Simulation summary

V_O in an Pt(111)/m-HfO$_2$(010)/Pt(111) stack, site coordinated to 2 Hf and 1 Pt, 2.1 Å from the electrode's surface plane at interface 1, 9.4×10¹³ cm⁻²
functional: r2SCAN meta-GGA
remark: one site in one model; not checked against measurements
E$_{form}$ (E$_F$ = electrode Fermi level, μ referenced to molecular O$_2$): 2.54 eV
energy change on transferring O from this site to an interstitial site within the gate metal (negative if favorable): 3.63 eV
energy cost of taking O from this site to the nearer interface (negative = energy gain): 0.02 eV

the reaction MoO(NH2)(OH)* → MoO(H2O)(NH)* on Mo/N-terminated β-Mo2N(001)
functional: harmonic transition-state theory on rev-vdW-DF2
remark: this method missed its lab check on barriers
log10(k$_f$/s⁻¹) at 200 °C: 1.1
log10(k$_f$/s⁻¹) at 300 °C: 3.3
log10(k$_f$/s⁻¹) at 400 °C: 4.9
common logarithm of the rate constant of the back reaction in s⁻¹ at 300 °C: 8.5

C$_2$H$_5$/Ir(111), surface cell area 1.03 nm²
functional: optB88-vdW//rev-vdW-DF2
mean formation energy per adsorbate at 1.0 per nm², against CH$_4$(g) and H$_2$(g): 0.75 eV
mean formation energy per adsorbate at 1.9 per nm², against CH$_4$(g) and H$_2$(g): 0.74 eV
mean formation energy per adsorbate at 2.9 per nm², against CH$_4$(g) and H$_2$(g): 0.73 eV
mean formation energy per adsorbate at 3.9 per nm², against CH$_4$(g) and H$_2$(g): 0.72 eV
mean formation energy per adsorbate at 4.8 per nm², against CH$_4$(g) and H$_2$(g): 0.80 eV
mean formation energy per adsorbate at 5.8 per nm², against CH$_4$(g) and H$_2$(g): 0.90 eV

an extra In atom in amorphous SiOCN with 11% H, charge +1, Fermi level at mid-gap, mean over cells' lowest sites
functional: PBEsol on r²SCAN geometries
remark: not checked against measurements; the glass is a bond-switching model
solution energy referenced to bulk In: 0.98 eV
solution energy relative to an isolated In atom: -1.74 eV

a-InGaZnO$_4$ obtained at a quenching rate of 270 K ps⁻¹, Ga atom (bonded to 4 O; 3.85 Å from the defect) at interstitial H (charge +1; as a hydroxyl; nearest metals Zn at 2.3 Å, In at 2.5 Å, Zn at 2.8 Å, In at 2.9 Å and Zn at 3.1 Å)
functional: HSE06 on r²SCAN geometries
remark: such values missed their lab check; a learned potential made the glass
C_Q(⁷¹Ga): 13.2 MHz

amorphous SiOCN with 11% H (modelled as Si40O40N18C10H14), reaction Si-N + HF → Si-F + H-N of one molecule with one Si-N bond, at one 1.73 Å bond picked for a low transition state, with the attacked Si bonded to 3 O and 1 N, and the leaving N to 1 H and 2 Si at angles of 116° and 116° to the bond, before the molecule comes
functional: r²SCAN+rVV10
remark: the glass is a bond-switching model
partial charge of the attacked silicon from Bader analysis: 3.23 e
atoms-in-molecules (AIM) net charge of the leaving nitrogen: -2.00 e

the gas-phase ion-pair formation e⁻ + MoF2Cl → MoF2⁺ + Cl⁻ + e⁻
functional: ωB97M-V//ωB97X-D3(BJ)
remark: not checked against measurements
reaction threshold energy from thermochemistry at 0 K: 9.25 eV

tetragonal (P42/nmc) ZrO2 with Sm on 12.5% of the cation sites and compensating vacancies on 3.12% of the O sites, stress-free, one quasi-random Zr28Sm4O62 cell
functional: r2SCAN meta-GGA
remark: not checked against measurements; the tetragonal cell is distorted, and is tetragonal only on average; the cell is held, and may deform if free
one third of the trace of the optical dielectric tensor: 4.95

wurtzite GaN (space group P63mc), Mn on Ga's site next to interstitial H, charge 0, C3v symmetry, local vibrational mode: the 2nd highest of 3, a bend or wag of H across its bond to N, 2-fold degenerate
functional: r2SCAN meta-GGA
remark: may lie within the host's longitudinal optical band
kinetic energy distribution (KED) fraction for the H atom in the defect: 0.42
mode kinetic energy fraction on N at 1.02 Å from the defect's H: 0.28

gaseous Ru(allyl)2, name: bis(allyl)ruthenium
functional: binary-encounter-Bethe (BEB) theory on Hartree-Fock orbitals with an ωB97M-V threshold
remark: not checked against measurements; Hartree-Fock's electronic state may differ from DFT's; a ground state's spin is unsure
total electron ionization (EI) cross-section maximum: 21.5 Å²
incident electron energy at maximum ionization cross section: 72 eV

tetragonal PbTiO$_3$ with Na replacing Pb at a head-to-tail 90° (101) domain wall, defect at (0, 0, 0) in the nonpolar prototype cell, charge -1, areal density on the wall of 1 per 89 Å²
functional: r²SCAN+rVV10
remark: not checked against measurements; the periodic cell distorts the wall's potential step; uncorrected for its images' field, which can attract the wall; a lower bound
overall activation energy for the domain wall to cross the defect, easier direction: 0.109 eV
largest overall uphill energy for the domain wall to get past the defect, harder of the two directions: 0.145 eV

reaction of F⁻ with the SiGe oxide cluster model Ge(OH)$_3$-OSi(OH)$_3$ that breaks the Ge–O bond in aqueous solution, associative pathway, 3 additional explicit waters, etchant concentration 1 mol/L
functional: r²SCAN-D4/SMD//B3LYP-D4
remark: this method missed its lab check
ΔG$_{RC}$ relative to isolated reactants (T = 25 °C): -18.9 kJ/mol
G(TS1) − G(separated reactants) for Ge–F formation at 25 °C: -6.7 kJ/mol
free energy ΔG of the reaction intermediate referenced to infinitely separated reactants (adduct, 25 °C): -20.8 kJ/mol
Gibbs free energy of TS2 (Ge–O bond cleavage) relative to the separated reactants at 25 °C: 34.9 kJ/mol
G$_{rel}$ of the product complex (25 °C, reference: infinitely separated reactants): -15.7 kJ/mol

transition state of the gas-phase reaction HfCp2Cl2 + SiF(OH)(OSiH3)2 → Hf(OSiF(OSiH3)2)Cp2Cl + HCl, singlet path; second reactant: a molecular model of a silanol beside a fluoride; surface modeled: silica
functional: ωB97X-D3(BJ)
imaginary frequency magnitude: 106 cm-1
Σq_Hirshfeld (atoms of reactant 1): 0.08 e

*CCCCC → *CCC + *C2 on the Al-terminated (100) facet of RuAl
functional: rev-vdW-DF2
remark: this method missed its lab check
E$_{TS}$ − E$_{IS}$, with the adsorbed reactant as initial state: 1.53 eV

wurtzite AlN with Er on 25% of the cation sites, stress-free, one quasi-random Al36Er12N48 cell
functional: r²SCAN+rVV10
remark: the same calculation in HSE06 missed its lab check; 4f levels left out
calculated E$_g$ (counting any defect levels): 3.5 eV

clean (110) surface of tungsten, reaction MoO2Cl2 → MoO2Cl2* (between the inhibitors) at a full inhibitor layer of pyridine (bound by pyridine → C5H4N* + ½ H2; 4.7 per nm²), less one molecule per cell,, 1.48 nm² periodic slab, gas held at 10 Pa
functional: transition-state theory on rev-vdW-DF2//r²SCAN+rVV10
remark: not checked against measurements; from a constrained structure, not a true saddle; the inhibitors move aside, over an unknown barrier; the top may be a constrained point on the way into the layer; with estimated vibrations
decadic logarithm of the rate coefficient in s⁻¹ for reaction out of the adsorbed state at 400 °C: 4.0

amorphous In-Zn-O with In:Zn = 1:5, Zn atom (bonded to 4 O at 1.95 to 2.06 Å), non-defective cell, melt-quench realization 2
functional: LAK on r²SCAN geometries
remark: such values missed their lab check; a learned potential made the glass
⁶⁷Zn quadrupole coupling constant (C_Q): 9.2 MHz

breaking of the Si-O bond in a cluster model of SiO$_2$, Si(OSiH$_3$)$_2$(OH)-OSiH$_3$, on reaction with NH$_2$O⁻ in the aqueous phase, associative pathway, 3 additional explicit waters, etchant concentration 1 mol/L
functional: ωB97M-V/SMD//B3LYP-D4
remark: this method missed its lab check; B3LYP-D4 and ωB97M-V disagree, so the saddle may be misplaced; a lower path may exist
Gibbs free energy barrier at 25 °C (largest rise from the reactants or any preceding minimum): 62.6 kJ/mol
log10 k (Eyring, per bond, k in s⁻¹, 25 °C, 1 M etchant): 1.8
log k$_2$ (Eyring, per bond, k$_2$ in M⁻¹ s⁻¹, 25 °C, infinite dilution): 6.7

CuO(s) (space group P21/c), etch reaction CuO(s) + 2 Hhfac(g) → Cu(hfac)2(g) + H2O(g)
functional: HSE06-D3(BJ)//r²SCAN+rVV10
remark: only r2SCAN+rVV10 has a lab check's verdict; r2SCAN+rVV10 distorts this crystal's cell
overall reaction energy, normalized per atom removed: -0.03 eV

HF/hydroxylated Y$_2$O$_3$(111) (bixbyite, 0.5 HF per nm² adsorbed on a surface with 3.1 bridging OH per nm²), 1.94 nm² surface cell
functional: r²SCAN+rVV10
pre-modification mean Bader charge of surface Y that becomes bonded to 1 added F: 2.21 e
Q$_{Bader}$ (mean, after modification) of surface Y bonded to 1 added F: 2.25 e
average backbond length to O before the modification for surface Y bound to 1 of the added F (intact backbonds only): 2.345 Å
⟨d(Y–O)⟩ of the intact back bonds after modification for surface Y bonded to 1 of the added F atoms: 2.424 Å

three-coordinated Si dangling-bond site (all three neighbours O) near the interface of SiO$_2$ on a Si(001) substrate, interface model 2, 2.6 Å into the amorphous SiO2 from interface 1, total charge 0, reaction: Si-H + NH3 → Si-NH2 + H2
functional: r²SCAN + transition-state theory with a kT/h prefactor
remark: one path at one site in one model; not checked against measurements
log10 of the forward rate constant (s⁻¹) from the ZPE-corrected barrier at 125 °C: -12.5
log10 of the forward rate constant (s⁻¹) from the ZPE-corrected barrier at 400 °C: -1.9
log10 of the reverse-reaction rate per second with zero-point vibrational energy correction, 125 °C: -17.8
log10 of the reverse-reaction rate per second with zero-point vibrational energy correction, 400 °C: -5.0

LiPtGa$_2$ (space group Fm-3m, no. 225)
functional: PBEsol + Boltzmann transport with electron-phonon scattering
remark: the same calculation in r2SCAN missed its lab check on Hall coefficients for a constant mean free path
ordinary Hall effect (OHE) coefficient at 295 K (weak field, negative for electrons): 1.21 ×10⁻¹⁰ m³/C
μ$_{Hall}$ (T = 295 K, e-ph scattering only): 12 cm²/(V s)

c-BAs, W replacing B, 1×10²⁰ cm⁻³ defects in the -1 charge state, W displaced on relaxation into an interstitial–vacancy-like pair, without phonon–carrier scattering
functional: r²SCAN + T-matrix and Boltzmann transport
remark: this method missed its lab check on dopants that give free carriers; rough, as its electronic state depends on the k-points
lattice contribution to thermal conductivity at 300 K including boundary scattering with L$_b$ = 20 nm: 12.3 W/mK
lattice contribution to thermal conductivity at 300 K including boundary scattering with L$_b$ = 100 nm: 21.2 W/mK
lattice contribution to thermal conductivity at 300 K including boundary scattering with L$_b$ = 1000 nm: 29.8 W/mK

Mo (space group Im-3m, no. 229), interstitial boron atom at a ⟨100⟩-type edge dislocation, dislocation with b = ⟨100⟩ lying along ⟨011⟩ in the (011) slip plane, defect–image distance 8.9 Å along the line
functional: DFT (PBEsol)
remark: the same calculation in r2SCAN missed its lab check in other metals
E$_b$ to the dislocation, positive if attractive: 3.39 eV